First-principles data

- Cu3Sb (Fm-3m): DFT (r2SCAN) ⟨V_Bader⟩(Cu) 12.7 Å^3, ⟨V_Bader⟩(Sb) 20.7 Å^3
- Rh4CuAl3 (R-3m): DFT (r2SCAN) (remark: metallic, and in good metals electrons carry most of the heat) ratio of bulk to shear moduli (K/G) 2.01, compressional wave velocity 6.35 km s⁻¹, transverse wave speed cT 3.48 km s⁻¹, mean acoustic wave velocity 3.88 km s⁻¹, Debye temperature 490 K, κL,min 1.3 W/m-K
- CoNi5Rh4 (C2/m): DFT (r2SCAN) plasma frequency 5.16 eV, RMS Fermi velocity 3.75 ×10⁵ m/s, interconnect figure of merit ρλ 8.68 ×10⁻¹⁶ Ω m², plasma frequency along the direction where it is lowest 4.54 eV, ωp,max 5.62 eV, figure of merit ρλ along the optimal transport axis 7.41 ×10⁻¹⁶ Ω m²
- Cu2SiO3 (Imm2): DFT (r2SCAN) 3d-projected electron count per Cu site in the occupied bands 9.7, Cu 3d-band center vs. VBM (occupied states) -1.42 eV, 3p-projected electron count per Si site in the occupied bands 0.9, Si 3p-band center vs. VBM (occupied states) -7.23 eV, 2p-projected electron count per O site in the occupied bands 5.2, O 2p-band center vs. VBM (occupied states) -5.75 eV